{"compound": "diamond cubic Si", "space_group": "Fd-3m", "system": "Au on Si's site next to Te on Si's site, charge 0, spin 1/2, about Cs symmetry, nucleus: Si with 4 Si at 2.32 to 2.36 Å, 3.84 Å from the atom with the most spin, mean of 2 alike", "method": "HSE06", "remark": "the isotropic part lacks core polarization", "²⁹Si A-tensor principal component of least magnitude [MHz]": -15.9, "median-magnitude eigenvalue of A(²⁹Si) [MHz]": -16.1, "²⁹Si A-tensor eigenvalue of greatest magnitude [MHz]": -23.8}
{"compound": "GaAs", "system": "Si_Ga-V_Ga, charge 0, spin 1, about C1 symmetry, nucleus: Si with 4 As at 2.36 to 2.40 Å, part of the defect, 6.11 Å from the atom with the most spin", "method": "HSE06", "remark": "the ground state is unsure; the isotropic part lacks core polarization", "²⁹Si A-tensor principal component of least magnitude [MHz]": -0.38, "median-magnitude eigenvalue of A(²⁹Si) [MHz]": -0.52, "²⁹Si A-tensor eigenvalue of greatest magnitude [MHz]": -2.05}
{"compound": "zinc-blende SiGe", "system": "Hg_Si center, an ordered alloy, charge 0, spin 1, about C3v symmetry, nucleus: Si with 4 Ge at 2.36 to 2.41 Å, 2.36 Å from the atom with the most spin, mean of 3 alike", "method": "HSE06", "remark": "the ground state is unsure; the isotropic part lacks core polarization", "²⁹Si A-tensor principal component of least magnitude [MHz]": 2.67, "median-magnitude eigenvalue of A(²⁹Si) [MHz]": 4.01, "²⁹Si A-tensor eigenvalue of greatest magnitude [MHz]": 4.86}
{"compound": "c-BN", "system": "Si_B center, charge 0, spin 1/2, about C3v symmetry, nucleus: Si with 4 N at 1.68 to 1.69 Å, part of the defect and with the most spin", "method": "HSE06", "remark": "this charge is never the stable one; the cell is far too small for this state; the isotropic part lacks core polarization", "²⁹Si A-tensor principal component of least magnitude [MHz]": -3.20, "median-magnitude eigenvalue of A(²⁹Si) [MHz]": -3.20, "²⁹Si A-tensor eigenvalue of greatest magnitude [MHz]": -16.8}
{"compound": "ZrSiO4", "space_group": "I41/amd", "system": "interstitial H, charge 0, spin 1/2, about C1 symmetry, nucleus: Si with 4 O at 1.60 to 1.69 Å, 3.87 Å from the atom with the most spin", "method": "HSE06", "remark": "this charge is never the stable one; the isotropic part lacks core polarization", "²⁹Si A-tensor principal component of least magnitude [MHz]": -6.19, "median-magnitude eigenvalue of A(²⁹Si) [MHz]": -6.28, "²⁹Si A-tensor eigenvalue of greatest magnitude [MHz]": -7.75}
{"compound": "β-Si3N4", "space_group": "P6_3/m", "system": "C_Si-Mg_Si, charge -1, spin 1/2, about C1 symmetry, nucleus: Si with 4 N at 1.70 to 1.75 Å, 1.7 Å from the atom with the most spin", "method": "HSE06", "remark": "the isotropic part lacks core polarization", "²⁹Si A-tensor principal component of least magnitude [MHz]": 25.2, "median-magnitude eigenvalue of A(²⁹Si) [MHz]": 27.3, "²⁹Si A-tensor eigenvalue of greatest magnitude [MHz]": 28.9}